DFT results

## monoclinic Au3RbS2 (C2/m)
DFT-PBEsol results
remark: doubtful: it includes the strain energy of another functional's geometry
heat of formation: -0.25 eV atom⁻¹

## trigonal ZnMnO2 (P3m1), +1.5% biaxial strain in the (0001) plane
SevenNet-l3i5 (machine-learned potential) results
atomic volume: 13.4 A^3/atom